Simulation summary

formula & space group & system & method & remark & result \\
\hline
Ba2 Co1 Mo1 O6 & Fm-3m, no. 225 & - & r2SCAN+U (on a learned potential's structures, which DFT didn't relax again where its forces were small, with any size correction from that potential's own relaxations) & here with no correction for the supercell's size & migration barrier for interstitial Cu along the easiest path 0.149 eV \\
Bi$_{12}$SnO$_{20}$ & I23, no. 197 & Sn-site Al (AlSn) & the study of a defect (r2SCAN, along one configuration coordinate) & - & width of the defect's emission band at half its height, at 300 K 0.51 eV; defect's Huang-Rhys factor 12.8 \\
Sc$_{5}$GaS$_{4}$ & I4/m, no. 87 & - & r2SCAN+rVV10 & - & calculated band gap 0.00 eV \\
RbHf$_{2}$Se$_{6}$ & Immm, no. 71 & - & DFT (r2SCAN) & - & shear modulus 27 GPa; Young's modulus 69 GPa \\